r2SCAN run on Mn2SbAs (P-3m1) finished: E_form = -0.3 eV per atom